F diffusion along the coincidence interface between Cu (111) and the N-terminated (0001) face of WC-type TaN, periodic interface cell with 4:3 surface cells, 30° between the lattices, TaN strain -0.6% × -0.6% | DFT (PBEsol) (remark: the same calculation in r2SCAN missed its lab check; an idealized interface; some host atoms leave their sites in the lowest form) | excess energy of F on an interstitial site over the most favorable F configuration there: 1.39 eV